According to HSE06 (partly with r2SCAN force constants) + T-matrix and Boltzmann transport, an interstitial P atom in β-carborundum (q = +1, defect density 1×10²⁰ cm⁻³, without phonon-carrier scattering) (remark: the same calculation in r2SCAN missed its lab check on dopants that give free carriers; the defect's scattering is probably a little low; from a small supercell, whose images affect the defect strongly) has a mean phonon-defect scattering rate from the force-constant change alone (2 THz) of 0.70 ns⁻¹, a mean phonon-defect scattering rate from the force-constant change alone (3 THz) of 4.6 ns⁻¹, a mean phonon-defect scattering rate from the force-constant change alone (4 THz) of 24 ns⁻¹, a mean phonon-defect scattering rate from the force-constant change alone (6 THz) of 200 ns⁻¹, a mean phonon-defect scattering rate from the force-constant change alone (8 THz) of 200 ns⁻¹ and a mean phonon-defect scattering rate from the force-constant change alone (12 THz) of 140 ns⁻¹.

According to r2SCAN + T-matrix and Boltzmann transport, an interstitial Mg atom in corundum-type gallium sesquioxide (q = +2, defect density 1×10²⁰ cm⁻³, without phonon-carrier scattering) (remark: this method missed its lab check on dopants that give free carriers; the defect's scattering is probably a little low) has a mean phonon-defect scattering rate from the force-constant change alone (1.5 THz) of 3.5 ns⁻¹, a mean phonon-defect scattering rate from the force-constant change alone (2 THz) of 12 ns⁻¹, a mean phonon-defect scattering rate from the force-constant change alone (3 THz) of 110 ns⁻¹, a mean phonon-defect scattering rate from the force-constant change alone (4 THz) of 150 ns⁻¹, a mean phonon-defect scattering rate from the force-constant change alone (6 THz) of 110 ns⁻¹ and a mean phonon-defect scattering rate from the force-constant change alone (8 THz) of 180 ns⁻¹.